| crystal | case | functional | remark | result |
|---|---|---|---|---|
| amorphous phase of InGaZnO4 (3 K/ps quench) | In atom (neighbours O at 2.06, 2.18, 2.20, 2.27 and 2.29 Å; nearest metal Zn at 2.92 Å; 2.08 Å from the defect) at an O vacancy (charge +1; the missing O was bonded to 2 In and 1 Ga; nearest metals In at 2.0 Å, Ga at 2.0 Å, In at 2.1 Å, Ga at 3.3 Å and Zn at 3.5 Å) | HSE06 on r²SCAN geometries | not checked against measurements; a learned potential made the glass; it may ionize in a larger cell; this method's Ga and In couplings were 30 to 70% too small in two measured radicals; the isotropic part lacks core polarization; this form is never the stable one in HSE06 | a_iso(¹¹⁵In) 898 MHz; A_min(¹¹⁵In) (hyperfine principal value of smallest magnitude) 864 MHz; intermediate-magnitude principal value of the ¹¹⁵In hyperfine tensor 867 MHz; principal hyperfine parameter Aii of ¹¹⁵In (largest in magnitude) 963 MHz |
| cyclo-CH2CH2CH2CHCH adsorbed on Rh(111) | - | detailed balance with unit sticking on r²SCAN+rVV10//rev-vdW-DF2 | the same calculation in rev-vdW-DF2 missed its lab check on binding energies; the slab's lower magnetic state isn't used | log10(k_des/s⁻¹) at 200 °C -1.2; log10(k_des/s⁻¹) at 300 °C 2.1; log10(k_des/s⁻¹) at 400 °C 4.3 |
| decomposition of chemisorbed or physisorbed CH3C(CH3)N to surface-bound CH3C(CH2)N and H on Al/Ni-terminated NiAl(110) | - | rev-vdW-DF2 | this method missed its lab check | barrier height from the adsorbed reactant to the transition state 1.03 eV |
| electron-attachment-induced fragmentation of vapor-phase SiH3(OCH2CF3) into SiH2(OCH2CF3)⁻ and neutral H | - | B2GP-PLYP-D3(BJ)//ωB97X-D3(BJ) | not checked against measurements | 0 K thermochemical threshold energy 2.19 eV |
| a-HfO2 with an OH site density of 6.7 sites/nm² | H2O adsorbed on a full inhibitor layer of bis(dimethylamino)dimethylsilane (bound by SiMe2(NMe2)2 + H* → SiC4H12N* + C2H7N; 1.7 per nm²), 1.19 nm² cell, gas at 10 Pa | transition-state theory on optB88-vdW//r²SCAN+rVV10 | r2SCAN+rVV10 missed its lab check on layers' densities and losses; one patch of a glass that a learned potential made | common logarithm of the fraction of sites occupied by the intact molecule at equilibrium at 250 °C, disregarding reactions -5.8 |
| unimolecular decomposition of SiHI2(g) to SiI2(g) and H(g) | - | CCSD(T)//ωB97X-D3(BJ) | not checked against measurements | BDE(0 K) 2.10 eV |
| bare AlN(10-10) | Cl atom (bonded to Mo) of intact adsorbed MoO2Cl2, coverage 1.08 per nm² | r²SCAN+rVV10 | partly dissociated, with a bond stretched by over 18%; at best metastable, as a reacted form is lower | Cl–Mo bond length 2.27 Å; vertical position with respect to the top non-H surface atom prior to adsorption 3.4 Å |
| cleavage of oxygen from surface-bound WO2I, with WOI and O both staying adsorbed, on tetragonal WSi2(112) terminated by silicon | - | harmonic transition-state theory on RPBE//rev-vdW-DF2 | the surface itself rearranges; the saddle has no imaginary mode on a rigid slab | log10 of the reverse rate constant in s⁻¹ at 300 °C, per site at unit coverages 2.7 |